| Formula | Symmetry | Case | Theory | Result |
|---|---|---|---|---|
| HfTiCu | I4mm | -3% uniaxial strain along [100] | PET-OMat-S (machine-learned potential) | lowest optical phonon at the zone centre (negative if imaginary) 133.9 cm⁻¹ |
| Na$_{2}$Mg$_{2}$SbAs | P4/nmm | 2 + 2 superlattice | DFT-LDA | hole mass (harmonic mean over directions) 0.448 m_e |